Simulation summary

With DFT-PBEsol, we obtain for randomly distributed substitutional Cu on Al sites in aluminium (Al) [Fm-3m] (c = 12.0/100 per lattice site) a density of states at the Fermi level of 0.38 states/(eV atom).
With r2SCAN on PBEsol geometries, we obtain for randomly distributed substitutional Zn on W sites in wolfram (W) [Im-3m] (c = 12.0/100 per lattice site) a density of states at the Fermi level of 0.46 states/(eV atom).